Calculated properties

We ran PBE0-D3(BJ) on r2SCAN+rVV10 geometries on the reaction Ge-Se + H2 → Ge-H + H-Se of one molecule with one Ge-Se bond in glassy GeSe (for one 2.4 Å Ge–Se bond selected for low product energy, attacked Ge coordinated by 4 Se, leaving Se by 2 Ge, Ge–Se–Ge angle 94°) (remark: not checked against measurements; a learned potential made the glass) and found that its pre-reaction complex (PRC) formation energy from the free gas molecule and the empty glass host is 0.09 eV.
When the reaction La-O + CH3OH → La-OCH3 + H-O of one molecule with one La-O bond in glassy La₂Si₂O₇ (at one representative 2.74 Å La–O bond, attacked La coordinated by 7 O, leaving O by 4 La at 94°, 105° and 133° to that bond) is calculated with r2SCAN on r2SCAN+rVV10 geometries (remark: not checked against measurements; a learned potential made the glass; other bonds change too; the search is unsure in glasses with a metal), the pre-reaction complex (PRC) formation energy from the free gas molecule and the empty glass host is 1.92 eV.